Computed values

According to rev-vdW-DF2 with spin-orbit coupling, an antiparallel bilayer of MoSe2 on WSe2 midway between AbA BaB and AbA CbC stacking (site order bottom to top, uppercase = anion, coherently strained layers, symmetric double-gate doping, T_el = 300 K, fixed ions) (remark: not checked against measurements) has an electronic free energy relative to AbA BaB stacking with 3×10¹³ holes per cm² of 26.39 meV per unit cell, an electronic free energy relative to AbA BaB stacking with 1×10¹³ holes per cm² of 26.17 meV per unit cell, an electronic free energy relative to AbA BaB stacking with 0.3×10¹³ holes per cm² of 26.19 meV per unit cell, an electronic free energy relative to AbA BaB stacking with no carriers of 26.21 meV per unit cell, an electronic free energy relative to AbA BaB stacking with 0.3×10¹³ electrons per cm² of 26.28 meV per unit cell and an electronic free energy relative to AbA BaB stacking with 1×10¹³ electrons per cm² of 26.43 meV per unit cell.